Simulation summary

r²SCAN predicts that Na substituting for Sn in D019 Ti3Sn in P63/mmc (1 in 6) has a lattice parameter a of 5.912 Å, a unit cell dimension c of 4.750 Å, a mean dopant-site bond length (CN = 12) of 2.990 Å and a lattice volume change on a per-atom basis of 0.790 %.
GGA-PBEsol gives Ga-site Ru (RuGa) in Heusler Co2MnGa (1-in-8 replacement) a lattice parameter a of 5.653 Å, a mean dopant-site bond length (CN = 8) of 2.421 Å and a lattice volume change on a per-atom basis of 1.083 %.